* HfO2: monoclinic HfO2 with 1 C and 4 H added, in charge state +2, structure 37822d: PBEsol E − E_start -4.55 eV
* SiO2: α-quartz with 1 N added and 2 O removed, in charge state +1, structure 90daf1: PBEsol E − E_start -0.26 eV
* Si: silicon with 1 Cu and 2 H added, and 1 Si removed, in charge state −1, structure 2b6152: r²SCAN E − E_start -2.12 eV
* MoS2: monolayer MoS2 with 2 C and 1 O added, and 2 S removed, structure 44f22a: PBEsol E − E_start -0.68 eV
* MgO: MgO with 1 C and 2 O added, and 2 Mg removed, in charge state −2, structure f2f092: PBEsol E − E_start -0.77 eV
* Al2O3: the α-Al2O3(0001) surface with 2 Al and 2 F added, and 1 O removed, structure 4576d5: r²SCAN E − E_start -0.17 eV
* Ge: the Ge(001) surface with 3 P and 3 H added, structure c9de33: PBEsol E − E_start -0.14 eV
* TiN: the TiN(001) surface with 1 Cl and 2 O added, and 1 N removed, structure 9420ba: PBEsol E − E_start 1.84 eV
* SiC: 4H-SiC with 4 C added and 1 Si removed, in charge state −2, structure fe3915: PBEsol E − E_start 0.53 eV
* CdTe cell with 2 extra Cl, 3 missing Te and net charge +2 (structure no. 483948): PBEsol E − E_start -0.31 eV
* GaN: the GaN(10−10) surface with 1 Ga and 4 H added, structure 94a576: r²SCAN E − E_start -2.58 eV
* In2O3: In2O3 with 3 O and 1 H added, in charge state −1, structure d88ab1: PBEsol E − E_start -0.29 eV
* AlN: AlN with 2 Ge added, and 2 Al and 1 N removed, in charge state +1, structure 4d89af: r²SCAN E − E_start -1.45 eV